a Pca2_1 Hf0.5Zr0.5O2 (101) slab in vacuum (8 cation layers) (polar axis c, Hf and Zr in alternate planes, with 1 × (Cl⁻ added on the positive face and H⁺ added on the negative face) per 37 Å² cell) was studied in HSE06 on r2SCAN+rVV10 geometries (remark: not checked against measurements), where its surface energy (mean of both faces, relative to the crystal and free HCl at 0 K) equals 1.08 J/m², its energy relative to the bulk monoclinic (P21/c) phase and free HCl at 0 K equals 377.3 meV per cation, its energy of the crystal that it was cut from relative to the bulk monoclinic (P21/c) phase equals 66.5 meV per cation and its energy change from the bare film (per pair of charges put on the faces, taking up HCl, negative if favorable) equals -3.277 eV. a substrate-free HfO2 film 8 cation layers thick, cut parallel to the (110) plane of the monoclinic P21/c crystal (with 1 × (3 O replaced by 2 N) on each face per 38 Å² cell) was studied in LDA on r2SCAN+rVV10 geometries (remark: not checked against measurements), where its surface energy (mean of both faces, relative to the crystal and free NH3 and H2O at 0 K) equals 3.85 J/m², its energy relative to the bulk monoclinic (P21/c) phase and free NH3 and H2O at 0 K equals 1138.3 meV per cation, its energy change from the bare film (per 3 O replaced by 2 N, taking up NH3 and giving off H2O, negative if favorable) equals 5.043 eV and its magnitude of the difference between its faces' vacuum levels equals 0.00 eV. Within LDA on r2SCAN+rVV10 geometries, a free-standing (112) film of 8 cation layers cut from tetragonal (P42/nmc) ZrO2 (indexed on a 3.6 × 3.6 × 5.2 Å cell, with 3 HF taken up on each face per 37 Å² cell) (remark: not checked against measurements; it may have no barrier to the lower form; only metastable) is found to have a surface energy (mean of both faces, relative to the crystal and free HF at 0 K) of -1.13 J/m², an energy relative to the bulk monoclinic (P21/c) phase and free HF at 0 K of -271.8 meV per cation and an energy change from the bare film (per HF taken up, negative if favorable) of -2.254 eV.